tetragonal K2Na2STe (No. 99); PET-OMat-S (machine-learned potential); formation energy per atom: -1.03 eV per atom
Zn2HfSnO6 (P21/c); r²SCAN+D3(BJ) (remark: doubtful: it includes the strain energy of another functional's geometry); formation energy per atom: -2.29 eV per atom
tetragonal HfAuCu (No. 129); optB86b-vdW; formation energy per atom: -0.35 eV per atom
BaPtSb (P-6m2); rSCAN (remark: doubtful: it includes the strain energy of another functional's geometry); formation energy per atom: -1.06 eV per atom
hexagonal SrHOBr (No. 186); RPA@r²SCAN; formation energy per atom: -2.25 eV per atom
orthorhombic IrCu3 (No. 25); revTPSS (remark: doubtful: it includes the strain energy of another functional's geometry); formation energy per atom: 0.12 eV per atom
tetragonal SrCaAl (No. 129); r2SCAN; formation energy per atom: -0.11 eV per atom
ZrWGe2Si2 (C2/m); AM05 (remark: doubtful: it includes the strain energy of another functional's geometry); formation energy per atom: -0.34 eV per atom